Simulation summary

We ran r2SCAN on PtAl₂ (Fm-3m, #225) (CaF2 prototype, tensile axis ∥ [111], constant hydrostatic P = 8 GPa, other σij relaxed, σ = ε = 0 under pressure alone) (remark: past the first instability in r2SCAN) and found that its shortest Pt-Al distance (among the unstrained crystal's neighbours, at the highest stress) is 2.5 Å, its longest Pt-Al distance (among the unstrained crystal's neighbours, at the highest stress) is 3.15 Å, its shortest Al-Al distance (among the unstrained crystal's neighbours, at the highest stress) is 2.83 Å and its longest Al-Al distance (among the unstrained crystal's neighbours, at the highest stress) is 3.35 Å.
When an O atom (bonded to 3 In and 1 Zn; 3.90 Å from the defect) at an O vacancy holding one H (charge +1; as H on metal; the missing O was bonded to 4 Zn; nearest metals Zn at 1.9 Å, Zn at 1.9 Å, Zn at 1.9 Å, Zn at 2.2 Å and Ga at 3.4 Å) in amorphous 5:1:6 indium-gallium-zinc oxide is calculated with r2SCAN (remark: such values missed their lab check; a learned potential made the glass), the quadrupole coupling C_Q of ¹⁷O is 1.90 MHz and the field-gradient asymmetry η is 0.76.